First-principles data

Within SevenNet-0 (machine-learned potential), Y2Pd12BiSb in I4/mmm is found to have a formation energy from the elements of -0.58 eV per atom.

PtAgSn6 in R-3 was studied in DFT (r2SCAN), where its formation energy from the elements equals -0.01 eV per atom.

TiPt3Se6Te2 in P3m1 was studied in r2SCAN+D3(BJ), where its formation energy from the elements equals -0.62 eV per atom.

Pb6S2SeTe3 in Pmmm was studied in DFT (r2SCAN), where its formation energy from the elements equals -0.53 eV per atom.

La2Pt4InPb3 in P-4m2 was studied in MS2, where its formation energy from the elements equals -0.63 eV per atom.

Mg3HgSSe3 in Pm was studied in DFT (LDA) (remark: doubtful: it includes the strain energy of another functional's geometry), where its formation energy from the elements equals -1.01 eV per atom.

FeAlSi2 in Cmcm was studied in PET-OMat-S (machine-learned potential), where its formation energy from the elements equals -0.30 eV per atom.

Within hybrid DFT (HSE06), RbKAgAs in P21/m is found to have a formation energy from the elements of -0.43 eV per atom.

Within MACE-MPA-0+D3(BJ) (machine-learned potential), La3Y2ScO9 in P3m1 is found to have a formation energy from the elements of -3.64 eV per atom.

Within TPSS, V2FeC2 in Cmc21 (remark: doubtful: it includes the strain energy of another functional's geometry) is found to have a formation energy from the elements of -0.30 eV per atom.

Within DFT-PBEsol, ZnPb2Sn2Te5 in R3m is found to have a formation energy from the elements of -0.28 eV per atom.

Within MACE-MPA-0 (machine-learned potential), Mn3N in P-6m2 is found to have a formation energy from the elements of -0.25 eV per atom. In the lab, Mn3N (phase not stated) shows a formation enthalpy of -31.2 kcal/mol (298 K).

Within DFT (LDA), Hg3Sn2Se2Te3 in C2/m is found to have a formation energy from the elements of -0.23 eV per atom.

Within hybrid DFT (HSE06), Mn2Fe5Pd in Imm2 (remark: not the ground state; doubtful: it includes the strain energy of another functional's geometry) is found to have a formation energy from the elements of 0.82 eV per atom.

Mg2Sc2Pd3Pt9 in Fmm2 was studied in BEEF-vdW (remark: doubtful: it includes the strain energy of another functional's geometry), where its formation energy from the elements equals -0.75 eV per atom.

Within DFT-PBEsol, RbCaSbI6 in P312 is found to have a formation energy from the elements of -1.21 eV per atom.